Within DFT (r2SCAN), the complex formed by P on the N site and Mn on the Ga site (P_N–Mn_Ga) in GaN (gallium(III) nitride) (+1 charge state, slightly distorted from C3v to Cs) is found to have a P–Mn bond length at the defect of 2.183 angstrom and a total spin magnetic moment of 3 Bohr magnetons.